Simulation summary

| compound | symmetry | case | method | remark | result |
|---|---|---|---|---|---|
| Na2H4AlO4Cl | P4/nmm, no. 129 | neutral Al antisite on the Na site, relative to the pure elements, supercell of 48 atoms | DFT-HSE06 | doubtful: it includes the strain energy of another functional's geometry | defect formation energy 5.44 eV |
| Sn4Ti7 | R-3m, no. 166 | - | PET-OMAD-S (machine-learned potential) | - | formation energy -0.40 eV per atom |
| Mo4W2Ta2Ti | C2/m, no. 12 | (100) surface plane, 19.2 Å thick | BEEF-vdW | - | calculated bandgap energy 0.00 eV |
| GaYN2 | P3m1, no. 156 | Sr at the Y position, 1-in-9 replacement | DFT-HSE06 | - | calculated max. energy gap near EF 1.614 eV; calculated energy separation between the highest filled and lowest empty states 1.614 eV; total spin magnetic moment of the cell 1 Bohr magnetons; maximum spin magnetic moment on a single atom 0.585 Bohr magnetons |
| Ga2In3Sc3N8 | C2/m, no. 12 | neutral Ga antisite on the In site (site 2 of 2), periodic cell with 48 atoms | DFT-HSE06 | - | calculated max. energy gap near EF 2.378 eV; calculated energy separation between the highest filled and lowest empty states 2.378 eV |
| Fe3C | P6322 | neutral C vacancy, 24-atom cell, C-rich | MACE-MPA-0 (machine-learned potential) | - | defect formation energy 0.38 eV |
| SnAg5 | Cmmm, no. 65 | (010) surface plane, 18.1 Å thick | WC | - | near-Fermi-level density of states (DOS, window half-width ≈ 0.2 eV) 0.353 states/eV per atom |
| Cu8AgPt3 | - | (001) film, ~13 Å thick ({111} of the parent cubic lattice), outermost Cu replaced by Co | DFT-r2SCAN | doubtful: the cells may differ in a second way, such as a distortion that only some of them made, so their differences needn't come from the stated change | WF 5.02 eV |
| Zn4FeZr5 | P4/mmm, no. 123 | - | PET-OMat-S (machine-learned potential) | - | G_Hill 27.28 GPa; VRH Young's modulus 75.55 GPa; stiffness matrix element C11 141.1 GPa; stiffness matrix element C12 88.92 GPa; stiffness matrix element C13 98.13 GPa; stiffness matrix element C33 128.8 GPa |
| NiRh5Mg2B2 | P4/mbm, no. 127 | neutral Ni-site vacancy, relative to the pure elements, supercell of 40 atoms | DFT-PBEsol | - | defect formation energy 1.16 eV |
| Ga4Au2Sc3 | C2/m, no. 12 | - | DFT-PBEsol | - | calculated bandgap energy 0.00 eV |
| Al3La3Si | Imm2, no. 44 | (010) surface plane, 4.4 Å thick | DFT-r2SCAN | - | near-Fermi-level density of states (DOS, window half-width ≈ 0.2 eV) 0.731 states/eV per atom |
| tetragonal PbTiO3 | P4mm | Ga substituting for Pb, 25% Ga | DFT-r2SCAN | doubtful: the result may have an error that comes from the set-up or the analysis | average bond length at the dopant site (8 nearest neighbors) 2.557 angstrom |
| CrInS3 | Cmc21, no. 36 | - | DFT-HSE06 | doubtful: it includes the strain energy of another functional's geometry | formation energy -0.80 eV per atom |
| Ba2N2At | C2/c | - | rev-vdW-DF2 | - | near-Fermi-level density of states (DOS, window half-width ≈ 0.2 eV) 0.446 states/eV per atom |
| CaPdBi | - | (110) film, about 7 Å thick, with La for the outermost Ca | DFT-PBEsol | - | WF 3.62 eV |
| SnTi4Te8 | F-43m, no. 216 | - | DFT-PBEsol | - | formation energy -0.60 eV per atom |
| Al2MoW | P4mm, no. 99 | - | mBEEF | - | calculated bandgap energy 0.00 eV |
| NiPd4Mg5 | P4/mmm, no. 123 | (110) surface plane, 8.5 Å thick | DFT-PBEsol | - | calculated bandgap energy 0.00 eV |
| Mo2V | C2/m, no. 12 | (001) surface plane, 17.4 Å thick | DFT (LDA) | - | WF 5.08 eV |
| Sn3ZrS4Se4 | Cm, no. 8 | Al at the Sn position (next to 2 S and 4 Se), 1-in-6 replacement | r2SCAN+rVV10 | doubtful: it includes the strain energy of another functional's geometry | substitution energy -0.61 eV |
| Ru5Y6Mg | Immm, no. 71 | - | DFT-HSE06 | doubtful: it includes the strain energy of another functional's geometry | formation energy -0.40 eV per atom |
| Zr6Ti12O | R-3m | - | DFT-HSE06 | - | calculated bandgap energy 0.00 eV |
| Al6Ni3Pt | P3m1, no. 156 | (11-20) surface plane, 4.1 Å thick | DFT-PBEsol | - | WF 4.69 eV |
| AlGa2InO6 | C2/c, no. 15 | - | DFT-HSE06 | - | mean atomic volume 11.0 Å³/atom |
| W4HfO12 | I4/mmm, no. 139 | Nb at the W position, 1-in-16 replacement | DFT-PBEsol | - | substitution energy -2.12 eV |
| CuRh5 | P4/mmm, no. 123 | (101) surface plane, 10.4 Å thick | r2SCAN+SOC | - | WF 4.67 eV |
| ReNb2TaS8 | Imm2, no. 44 | Se at the S position (site 3 of 4), 1-in-16 replacement | rVV10 | doubtful: the cells may differ in a second way, such as a distortion that only some of them made, so their differences needn't come from the stated change | near-Fermi-level density of states (DOS, window half-width ≈ 0.4 eV) 0.394 states/eV per atom |
| Ga2RhSr6 | P-62m, no. 189 | - | DFT-HSE06 | - | calculated bandgap energy 0.00 eV |
| IrV2Ti | F-43m, no. 216 | Cr at the vanadium position (next to 4 Ti and 4 V), 1-in-16 replacement | SevenNet-l3i5 (machine-learned potential) | - | substitution energy -0.24 eV |
| Ba2Pt | - | (11-20) film, about 9 Å thick | DFT-r2SCAN | - | near-Fermi-level density of states (DOS, window half-width ≈ 0.2 eV) 0.611 states/eV per atom |
| Hg2ZnSe3 | P1, no. 1 | - | PET-OMat-S+D3(BJ) (machine-learned potential) | - | elastic Debye temperature θD 175.2 K |